{"compound": "H2O(ads) → OH(ads) + H(ads) on Ir(111) at a CO precoverage of 7.8 nm⁻²", "system": "surface cell area 1.03 nm²", "method": "rev-vdW-DF2", "remark": "the layer rearranges into a higher form than its reference, and a lower one may exist", "O-H distance in the transition state (breaking bond) [Å]": 1.48, "magnitude of the transition state's imaginary frequency (rigid slab) [cm-1]": 911, "net Bader charge on the adsorbate in the transition state [e]": -0.21, "zero-point correction to the forward barrier [eV]": -0.17}